Simulation summary

Nb₂W₃Mo₂ (space group R3̄m), neutral W vacancy (next to 6 Mo and 2 W), 28-atom cell, from the pure elements by HSE06 (remark: doubtful: it includes the strain energy of another functional's geometry) => defect formation energy 5.70 eV
SrAsH (space group R3m), neutral H vacancy, 48-atom cell, from the pure elements by r²SCAN => defect formation energy 0.72 eV
Ca₂Zn₃GaGe₄ (space group P4̄m2), neutral C at an interstitial site, 30-atom cell, from the pure elements by HSE06 (remark: doubtful: it includes the strain energy of another functional's geometry) => defect formation energy 2.97 eV
InGa₃Te₃S (space group P3m1), neutral Te vacancy (site 2 of 3), 32-atom cell, from the pure elements by rVV10 => defect formation energy 2.11 eV
BaSrZn₂ (space group P4/mmm), neutral H at an interstitial site, 32-atom cell, from the pure elements by r²SCAN => defect formation energy -0.42 eV
Sc₄AuSe₃ (space group P2/c), neutral H at an interstitial site, 32-atom cell, from the pure elements by r2SCAN+SOC (remark: doubtful: it includes the strain energy of another functional's geometry) => defect formation energy 0.12 eV
Ca2Sb2O7 (space group Fd-3m), neutral O vacancy (next to 4 Ca), 44-atom cell, from the pure elements by r²SCAN => defect formation energy 5.02 eV
Co₄Cu₇Al (space group Cm), neutral Co vacancy (next to 1 Al, 4 Co and 7 Cu), 36-atom cell, from the pure elements by PBEsol => defect formation energy 1.21 eV